Simulation summary

formula  space group  system  functional  remark  result
amorphous InGaZnO4  -  In atom (neighbours O at 2.09, 2.14, 2.22, 2.22, 2.37 and 2.42 Å; nearest metal Ga at 3.03 Å; 4.07 Å from the defect) at an O vacancy with one H 2.9 Å away (charge 0; as H on metal; the missing O was bonded to 3 In and 1 Ga; the metals nearest to the vacant site are In at 1.8 Å, In at 2.2 Å, Ga at 2.2 Å, In at 3.4 Å and In at 3.6 Å)  LAK on r²SCAN geometries  a learned potential made the glass; it may ionize in a larger cell; this form is never the stable one in HSE06  s-orbital spin population in the atom's PAW sphere 0.002 electrons; spin-up minus spin-down p occupancy of the atom's PAW sphere 0.001 electrons; net spin of d character in the atom's projector augmented-wave sphere 0.000 electrons
amorphous In-Ga-Zn-O (In:Ga:Zn = 3:2:1)  -  O atom (neighbours Ga at 1.86 Å (which has 4 O), Zn at 1.99 Å (4 O), In at 2.04 Å (4 O)), defect-free, quenched sample 5, 1 eV broadening, energy scale calibrated to ZnO's measured peak  r²SCAN with a full core hole  not checked against measurements; a learned potential made the glass  oxygen K-edge photoabsorption cross section at peak 1 of 4 0.92 Mb; peak absorption cross section at the oxygen K edge (2nd peak out of 4) 0.87 Mb; O K-edge absorption cross section at the 3rd of 4 peaks 0.48 Mb; σ_peak (O K-edge, peak 4 of 4) 0.41 Mb
a Si vacancy with added H near the interface of Si3N4 on Si(001)  -  3.8 Å into the Si from interface 1  TASK  one site in one model; the passivant doesn't stay bonded at the defect; includes a wider rearrangement of the stack; the same calculation in HSE06 missed its lab check  energy of the +1/0 charge transition level above the valence-band maximum of silicon 0.41 eV
cubic molybdenum (Mo)  No. 229  substitutional Si dopant, 108-site supercell  r2SCAN  -  net Bader charge of silicon -0.55 e; minimum Si-Mo distance 2.74 Å; displacement of Si from the ideal lattice site 0.00 Å; coordination number of Si 8; Ω_rel -3.1 Å3; isotropic elastic dipole P_iso -5.3 eV
gaseous TeCl(NCO)  -  name: chloro(isocyanato)tellurium  binary-encounter-Bethe (BEB) theory on G0W0 levels//ωB97X-D3(BJ)  not checked against measurements  total cross section for ionization by electron impact at 70 eV 12.7 Å²; total cross section for ionization by electron impact at 100 eV 12.3 Å²; total cross section for ionization by electron impact at 200 eV 9.70 Å²; total cross section for ionization by electron impact at 500 eV 5.66 Å²; total cross section for ionization by electron impact at 1000 eV 3.43 Å²
7.6×10²⁰ cm⁻³ Cd-doped SiC (polytype 3C, F-43m, Si-site dopant fraction 1.56%)  -  periodic array of neutral dopants, at the undoped r2SCAN lattice, no spin-orbit coupling  r2SCAN  not checked against measurements; the valence band edge is ill-defined  theoretical mean energy of the in-gap dopant band (majority spin, VBM = 0) 0.17 eV; theoretical onset of the in-gap majority-spin impurity band (VBM set to zero) 0.06 eV; theoretical upper limit of the majority-spin band of impurity gap states above the valence-band maximum (VBM) 0.25 eV; occupancy of the majority-spin in-gap impurity band 100 %; Cd contribution to the majority-spin impurity band in the band gap 13 %; projection of the spin-up (majority) in-gap impurity band onto the atoms adjacent to Cd 32 %
zircon-type ZrSiO4  -  complex formed by La replacing Zr and Y replacing Zr, charge 0, spin 1, about C1 symmetry, nucleus: La with 8 O at 2.30 to 2.48 Å, part of the defect, 4.85 Å from the atom with the most spin  HSE06  the defect's images may have set the spin's place; the isotropic part lacks core polarization  ¹³⁹La Fermi contact hyperfine coupling 22.8 MHz; b(¹³⁹La) (A∥ = a_iso + 2b) 14.1 MHz
adsorbate-free amorphous HfO2  -  ligand transfer O* + Htfac → O-H* + tfac* (tfac = trifluoroacetylacetonate), which hands tfac to a top Hf atom (originally bonded to 5 O), 1.19 nm² cell  r²SCAN+rVV10  one patch of a glass that a learned potential made  change in zero-point energy on adsorption, before reaction 0.01 eV; difference in zero-point vibrational energy between the product and the separated reactants -0.01 eV